r²SCAN run on As₂CaO₆ in P-31m, #162 finished: high-frequency dielectric constant = 3.36, lowest optical phonon frequency at Γ = 193 cm^-1, top of the phonon spectrum at Γ with the LO–TO correction applied = 783 cm^-1
r2SCANh run on marcasite-type RuTe2 in Pnnm finished: high-frequency dielectric constant = 15.38, lowest optical phonon frequency at Γ = 109 cm^-1, top of the phonon spectrum at Γ with the LO–TO correction applied = 276 cm^-1
r²SCAN run on Ag₂GeMgO₄ in Pc, #7 finished: high-frequency dielectric constant = 4.06, lowest optical phonon frequency at Γ = 44 cm^-1, top of the phonon spectrum at Γ with the LO–TO correction applied = 804 cm^-1, 1/ε_∞ − 1/ε_0 = 0.13439
r²SCAN run on Ag₂GeHgSTe₃ in Cm, #8 finished: high-frequency dielectric constant = 12.02
r2SCANh run on Mg₂PSb₃Si₂ in C2, #5 finished: high-frequency dielectric constant = 9.78, lowest optical phonon frequency at Γ = 65 cm^-1, top of the phonon spectrum at Γ with the LO–TO correction applied = 453 cm^-1
r²SCAN run on spinel magnesium orthogermanate finished: high-frequency dielectric constant = 3.17, wavenumber of the softest optical phonon = 212 cm^-1, top of the phonon spectrum at Γ with the LO–TO correction applied = 807 cm^-1, 1/ε_∞ − 1/ε_0 = 0.191
r²SCAN run on Cd₄HgTe₅ in R3m, #160 finished: high-frequency dielectric constant = 8.78, lowest optical phonon frequency at Γ = 18 cm^-1, highest vibrational frequency = 160 cm^-1
HSE06, on the structure from r2SCAN+U run on O₆V₂Zr in Cm, #8 finished: high-frequency dielectric constant = 5.26